First-principles data

| Compound | Case | Functional | Remark | Effective coordination number around P | Average bond length l_av of P [angstrom] | Effective coordination number around O | Average bond length l_av of O [angstrom] |
|---|---|---|---|---|---|---|---|
| tetragonal (P42/nmc) Hf0.5Zr0.5O2 with Al on 3.12% of the cation sites and P on 3.12% of the cation sites | stress-free, one quasi-random Hf15Zr15AlPO64 cell | r2SCAN+rVV10 | the tetragonal cell is distorted, and is tetragonal only on average | 4.0 | 1.562 | 3.1 | 2.085 |